With GGA-PBEsol, we obtain for a UCuSb₂(100) slab (space group P4/nmm, no. 129) (6.4 Å film) a work function Φ of 3.96 eV.
Calculations on a ScZrTe(001) slab (space group P4/nmm, no. 129) (7.9 Å film) with r²SCAN+SOC yield a work function Φ of 2.73 eV.
Calculations on a TiRhGe(101̄0) slab (space group P6₃/mmc, no. 194) (11.2 Å film) with vdW-DF3-opt1 yield a work function Φ of 5.07 eV.
Calculations on an Y₆C₂NTe₃(010) slab (space group C2/m, no. 12) (5.6 Å film) with GGA-PBEsol yield a work function Φ of 3.38 eV.
With vdW-DF2, we obtain for the (100) surface of Ta4Ir (space group I4/m) (10.7 Å film) a work function Φ of 3.52 eV.
With r²SCAN, we obtain for a Sc₄AsS₃(100) slab (space group I4/mmm, no. 139) (10.4 Å film) a work function Φ of 2.96 eV.
With r²SCAN, we obtain for a TbAl₂Ge₂(112̄0) slab (space group P3̄m1, no. 164) (4.2 Å film) a work function Φ of 3.89 eV.
Calculations on a TaNbSn(110) slab (space group I4mm, no. 107) (12.4 Å film) with HSEsol yield a work function Φ of 4.41 eV.
Calculations on the (11-20) surface of SrZnGa (space group P63/mmc) (6.8 Å film) with GGA-PBEsol yield a work function Φ of 3.39 eV.
Calculations on a 2D slab of Cu₂MoCl₆ (space group R3, no. 146) (1 layer) with vdW-DF2 yield a work function Φ of 5.87 eV.
Calculations on a (001) film of LiInF3 (about 13 Å thick (on the ordered crystal's own axes), with Tl for the outermost In) with TASK yield a work function Φ of 6.40 eV.
Calculations on a Pt₂Pd₃Cu(110) slab (space group P4/mmm, no. 123) (7.8 Å film) with HSE yield a work function Φ of 5.29 eV.